DFT results

Crystal  Space group  System  Theory  Result
LaO2(010) surface  Immm, no. 71  13.2 Å thin film  r2SCAN+rVV10  electron affinity 1.5 eV
Bi4Te4SeS  P2/m  -  rev-vdW-DF2  calculated band gap 0.1 eV